{"compound": "wurtzite GaN", "space_group": "P63mc", "system": "In on Ga's site next to interstitial F, charge 0, spin 1/2, about C1 symmetry, nucleus: Ga with 4 N at 1.91 to 1.94 Å, 1.91 Å from the atom with the most spin", "method": "HSE06", "remark": "this charge is never the stable one; the isotropic part lacks core polarization", "isotropic ⁶⁹Ga hyperfine coupling a [MHz]": -97.6, "axial ⁶⁹Ga hyperfine coupling b (A∥ = a + 2b) [MHz]": 4.19}